[Y(C2H6O7P2)(H2O)7]⁺ cation in water, capped square antiprismatic, singlet, ligand bound by 2 phosphoryl O, protonated at alcohol O and phosphoryl O ×2; ligand, in any protonation state: 1-hydroxyethane-1,1-diphosphonate
functional: ωB97M-V/SMD//B3LYP-D4 with no outer waters
E_HOMO: -9.929 eV
lowest virtual orbital energy εL (possibly a diffuse state): 0.435 eV
gas-to-solution transfer energy (continuum solvent model): -481.2 kJ mol⁻¹
total dipole moment (COM origin): 27.22 D

[Ce(H2PO4)2(H2O)6]⁺ cation in water, square antiprismatic, doublet, ligand bound by 2 phosphoryl O, protonated at phosphoryl O ×4; ligand, in any protonation state: phosphate
functional: ωB97M-V/SMD//B3LYP-D4 with no outer waters
E_HOMO: -8.875 eV
lowest virtual orbital energy εL (possibly a diffuse state): 0.313 eV
gas-to-solution transfer energy (continuum solvent model): -504.4 kJ mol⁻¹
total dipole moment (COM origin): 24.26 D

[Hf(C4H3O5)(OH)(H2O)3] in water, distorted capped octahedral, singlet, ligand bound by 1 alcohol O and 2 carboxyl O; ligand, in any protonation state: L-malate
functional: ωB97M-V/SMD//B3LYP-D4 with no outer waters
E_HOMO: -9.653 eV
lowest virtual orbital energy εL (possibly a diffuse state): 0.546 eV
gas-to-solution transfer energy (continuum solvent model): -314.8 kJ mol⁻¹
magnitude of the dipole moment: 24.13 D

aqueous-phase [Cr(C6H5O7)(OH)(H2O)2]−, octahedral, quartet, ligand bound by 1 alcohol O and 2 carboxyl O, protonated at carboxyl O; ligand, in any protonation state: citrate
functional: ωB97M-V/SMD//B3LYP-D4 with no outer waters
E_HOMO: -9.320 eV
lowest virtual orbital energy εL (possibly a diffuse state): 0.634 eV
gas-to-solution transfer energy (continuum solvent model): -375.5 kJ mol⁻¹
total dipole moment (COM origin): 17.02 D